First-principles data

TaNbN in P31m was studied in PBEsol, where its energy of formation equals -1.10 eV per atom.
Within WC, S substituting for Br in rock-salt RbBr in Fm-3m (12.5% S) is found to have a net spin moment of the cell of 1 μB and a largest spin moment on one atom of 0.849 μB.
zinc-blende AlP(110) surface in F-43m (slab thickness = 13.5 Å) was studied in HSE03, where its electron affinity equals 4.45 eV.
As2CuY(100) surface in P4/nmm (slab thickness = 7.7 Å) was studied in r²SCAN (remark: doubtful: it includes the strain energy of another functional's geometry), where its surface energy equals 1.17 J/m².
Within MACE-MPA-0 (machine-learned potential), neutral V_Co in ordered Ta0.5Nb0.5Co2 in F-43m (vs. pure elements, 24 atoms/cell) is found to have a defect formation energy of 2.12 eV.
The (110) surface of zinc-blende BP in F-43m (20.9 Å film) was studied in PBE, where its electron affinity equals 5.11 eV.
Hf2ZrC2N in C2/m was studied in r²SCAN, where its density equals 10.91 g/cm³, its mean distance to the nearest neighbour equals 2.297 Å, its lattice constant a equals 10.84 Å, its lattice constant b equals 3.269 Å, its lattice constant c equals 9.228 Å and its β of the conventional cell equals 115.2 °.
Within r²SCAN, the (11-20) surface of Nb2WCN2 in P3m1 (7.4 Å film) is found to have a work function of 4.28 eV.
Within r²SCAN, ordered YTa0.5Nb0.5O4 in P2 is found to have a hole mass (harmonic mean over directions) of 1.822 m_e.
Within PBE, CGeSi2(11-20) surface in P3m1 (slab thickness = 3.5 Å) is found to have a mean distance to the nearest neighbour of 1.935 Å, a distance between the film's outermost nuclei of 2.721 Å and a shortest distance between two atoms of 1.790 Å.
Within PET-OMAD-S (machine-learned potential), Ge2Pd2Sr(100) surface in I4/mmm (slab thickness = 6.5 Å) is found to have a surface energy of 0.92 J/m².
Within MACE-MPA-0 (machine-learned potential), neutral O_i in ordered Ga0.25Al0.75N in R-3m (vs. pure elements, 32 atoms/cell) is found to have a defect formation energy of 2.03 eV.